DFT results

ScHf2N3 (P-3m1) | r²SCAN+rVV10 | rigidity modulus 187 GPa | modulus of elasticity 452 GPa
Sc5MnRh6 (Immm) | r2SCAN meta-GGA | rigidity modulus 67 GPa | modulus of elasticity 175 GPa
KPrMo2O8 (potassium praseodymium molybdenum oxide) (#15) | HSEsol | cell volume per atom 13.9 Å³/atom
Cd2Si2SbAs3(1 0 -1) (#5) | r²SCAN+rVV10 | surface formation energy 0.79 J/m²